Within r²SCAN, Cr<sub>6</sub>CN<sub>2</sub> [P-31m] is found to have a nearest neighbours (Cr–N) of 1.98 Å and a nearest neighbours (Cr–C) of 1.99 Å.
Rb<sub>2</sub>BaAs<sub>2</sub>O<sub>6</sub> [C2/m] was studied in r²SCAN, where its nearest neighbours (As–O) equals 1.68 Å, its nearest neighbours (Ba–O) equals 2.64 Å and its nearest neighbours (Rb–O) equals 3.01 Å.
Within r²SCAN, AcNpTiO<sub>6</sub> [P312] is found to have a nearest neighbours (Ti–O) of 1.98 Å, a nearest neighbours (Np–O) of 2.13 Å and a nearest neighbours (Ac–O) of 2.55 Å.
BiCd<sub>2</sub>SbO<sub>6</sub> [R3] was studied in r²SCAN, where its nearest neighbours (Sb–O) equals 1.98 Å, its nearest neighbours (Cd–O) equals 2.23 Å and its nearest neighbours (Bi–O) equals 2.26 Å.
YbHfIr<sub>2</sub> [P4/mmm] was studied in r²SCAN, where its nearest neighbours (Hf–Ir) equals 2.77 Å and its nearest neighbours (Yb–Ir) equals 3.01 Å.
ScCu<sub>9</sub>In<sub>2</sub> [R-3m] was studied in r²SCAN, where its nearest neighbours (Cu–Cu) equals 2.45 Å, its nearest neighbours (Cu–In) equals 2.81 Å and its nearest neighbours (Sc–Cu) equals 2.85 Å.
FeGeOTe [P2<sub>1</sub>2<sub>1</sub>2<sub>1</sub>] was studied in r²SCAN, where its nearest neighbours (Ge–O) equals 1.85 Å, its nearest neighbours (Fe–O) equals 1.89 Å and its nearest neighbours (Fe–Te) equals 2.78 Å.
Rb2MoO2S2 [C2/c] was studied in r2SCAN+rVV10, where its nearest neighbours (Mo–O) equals 1.75 Å, its nearest neighbours (Mo–S) equals 2.22 Å and its nearest neighbours (Rb–O) equals 2.85 Å.